{"formula": "Cu3Al", "sg": "Pmmn", "case": "O in an interstitial position next to a vacancy on the Cu sublattice, V_Cu on Wyckoff 4e, a < b", "xc": "DFT-PBEsol", "remark": "not checked against measurements; a lower pair with a displaced host atom isn't counted", "E_f − E_f,min for O sites, Cu-rich limit bounded by zero native defect formation energy [eV]": 0.20, "E_f − E_f,min for O sites, Al-rich limit bounded by zero native defect formation energy [eV]": 0.06, "relative formation energy of O (most stable site = 0) at chemical potentials midway between the two limits [eV]": 0.10}